r²SCAN+rVV10//rev-vdW-DF2 gives the elementary step SiH3SiHSiH2* → SiH3SiH* + SiH2* on CoSi2(110) with mixed Co/Si termination (remark: the same calculation in rev-vdW-DF2 missed its lab check; the saddle has no imaginary mode on a rigid slab; the barrier may be too low, as DFT didn't follow the whole path) an ETS − EIS, with the adsorbed reactant as initial state of 0.24 eV. DFT-r2SCAN gives the Ru_Cu + O_i defect complex in CuAl2 (I4/mcm) (θ phase, supercell of 96 sites, pair separation 3.19 Å, 2 common host neighbours, O coordinated by 4 Al) a shortest O-Al interatomic distance of 1.90 Å. DFT-r2SCAN gives vanadium incorporated on the silicon sublattice adjacent to chlorine incorporated on the carbon sublattice in 4H-SiC (on the quasi-cubic site of C and the quasi-cubic site of Si, net spin 2 μB at charge +2 and 3 μB at charge +1) (remark: the spin is unsure; such values missed their lab check) a lattice relaxation energy in charge state +2, starting from the relaxed structure of charge state +1 of 0.63 eV, a Huang–Rhys factor in charge state +2, starting from the geometry of charge state +1 of 12, an energy of the effective phonon mode at charge +2, 1D configuration coordinate for the +2/+1 transition of 48 meV, a lattice relaxation energy in charge state +1, starting from the relaxed structure of charge state +2 of 0.29 eV, a Huang–Rhys factor in charge state +1, starting from the geometry of charge state +2 of 5.9 and an energy of the effective phonon mode at charge +1, 1D configuration coordinate for the +2/+1 transition of 39 meV. DFT-r2SCAN gives an interstitial iron atom in rutile MgF2 (P42/mnm) a closest iron–fluorine distance, charge state +3 of 1.88 Å and a closest iron–fluorine distance, charge state +2 of 1.87 Å.